Computed values

Compound, Symmetry, Method, Remark, Result
L10 MnIr, -, r2SCAN meta-GGA, -, Vzz at the Ir nucleus 12.5 ×10²¹ V/m²; asymmetry parameter η of the Ir EFG tensor 0.00
amorphous Co75Zr16B9, -, r2SCAN meta-GGA, a learned potential made the glass; the density missed its lab check, mean coordination by solid-angle shells 12.110; mean bond length by solid-angle shells 2.567 Å
AsO2, P-1, r2SCAN+rVV10, -, "√⟨u_a²⟩ of As at 298 K 0.091 Å; As rms displacement from equilibrium along b, ⟨u_b²⟩^(1/2), at 298 K 0.104 Å; As c-axis RMS displacement at 298 K 0.078 Å; √⟨u_a²⟩ of O at 298 K 0.110 Å; O rms displacement from equilibrium along b, ⟨u_b²⟩^(1/2), at 298 K 0.113 Å; O c-axis RMS displacement at 298 K 0.095 Å"
NbFe2Pt3, P4/mmm, r2SCAN meta-GGA, -, Vzz at the Nb nucleus -0.85 ×10²¹ V/m²; Nb quadrupolar coupling magnitude 6.61 MHz; max. NQR freq. (Nb) 1.10 MHz